Calculated properties

Task: estimate the PBEsol on rescaled RPBE geometries result for I in an interstitial position (I<sub>i</sub>) in Ni (Fm-3m, #225) (ferromagnetic, another low site, I takes a site of Ni and pushes that atom out, I next to 13 Ni, host Ni displaced off the lattice sites, 0.00 Å from the nearest ideal Ni site) (remark: not checked against measurements; the lowest interstitial has a host atom off its site, which may take a high barrier to reach; the small cell strains the interstitial, raising its energy).
Answer: relative energy (above RPBE's most stable site, which has I next to 12 Ni, host Ni displaced off the lattice sites; without zero-point energy) 0.05 eV

Task: estimate the r²SCAN result for diamond-cubic Ge (Fd-3m) with 3.12% of its atoms replaced by Cd (1.4×10²¹ cm⁻³) (periodic array of neutral dopants, at the undoped r2SCAN lattice, no spin-orbit coupling, conduction band edge taken at L) (remark: not checked against measurements).
Answer: dopant scattering potential for holes (rms matrix element times cell volume, between states 0.78 Å⁻¹ apart and 0.40 eV from the band edge) 200 eV Å³

Q: What does r²SCAN give for an O atom (bonded to 4 In; 3.06 Å from the defect) at interstitial H (charge -1; as H on metal; nearest metals In at 1.8 Å, Ga at 2.1 Å, In at 2.7 Å, In at 2.9 Å and In at 3.3 Å) in a-InGaO (In:Ga = 3:1) (remark: not checked against measurements; a learned potential made the glass; usually not the lowest form at this charge; without the cell's charged background, about 0.2 eV higher per unit of positive charge; with the core hole its sign may differ)?
A: The initial-state O 1s binding-energy shift (relative to its element's mean in the defect-free film) is -0.43 eV and the initial-state O 1s binding-energy shift (relative to the same atom without the defect) is 0.01 eV.

Task: estimate the r²SCAN result for Nb in an interstitial position (Nb<sub>i</sub>) in Ti<sub>3</sub>SiC<sub>2</sub> (P6<sub>3</sub>/mmc, #194) (remark: not checked against measurements; a lower, disordered structure isn't counted; it pushes an atom of Ti off its site).
Answer: solution energy (against bulk Nb) 2.51 eV

Task: estimate the r²SCAN result for Se on Si's site next to Sn on Si's site in diamond cubic Si (Fd-3m) (net spin 0 μB at charge +2 and 1 μB at charge +1) (remark: this method missed its lab check).
Answer: transition level above valence band (+2/+1) 0.28 eV and transition level below conduction band (+2/+1) 0.49 eV

Task: estimate the r²SCAN result for a Mg substitutional on Zn neighboring an Al substitutional on Zn (Mg<sub>Zn</sub>–Al<sub>Zn</sub>) in ZnO (zinc oxide) (charge +1, Cs symmetry, local vibrational mode: the 9th highest of 9, in a phonon gap).
Answer: share of the mode's kinetic energy (on the defect's Al) 0.28, share of the mode's kinetic energy (on an O 1.79 Å from the defect's Al, the highest in share of 4 such) 0.15, share of the mode's kinetic energy (on an O 1.79 Å from the defect's Al, the 2nd highest in share of 4 such) 0.07, share of the mode's kinetic energy (on a nearby Zn) 0.07, share of the mode's kinetic energy (on an O 1.79 Å from the defect's Al, the 3rd highest in share of 4 such) 0.06 and share of the mode's kinetic energy (on an O 1.79 Å from the defect's Al, the 4th highest in share of 4 such) 0.06

Task: estimate the PBEsol on HSE06 geometries result for a Mn substitutional on Zr (Mn<sub>Zr</sub>) in monoclinic ZrO<sub>2</sub> (charge -1, spin 2, about C1 symmetry, nucleus: Mn with 6 O at 1.89 to 2.28 Å, part of the defect and with the most spin) (remark: not checked against measurements).
Answer: quadrupole coupling eQVzz/h of ⁵⁵Mn -37.6 MHz

Task: estimate the rev-vdW-DF2 result for the band of the antisymmetric deformation of CH3 bonded to C (mixed with the scissor of CH2 bonded to C and N; 4 modes per cell) at the reacting site before the step O-H* + O-SiH2(NEt2)* → (O)2SiH2* + HNEt2 (earlier: SiH2(NEt2)2 binds at O-H and loses NEt2 as HNEt2) on amorphous InGaZnO4 with 6.9 OH per nm² (1.2 nm² cell) (remark: such values missed their lab check in r2SCAN+rVV10; one small patch, and a learned potential made the glass).
Answer: harmonic wavenumber (intensity-weighted mean) 1433 cm-1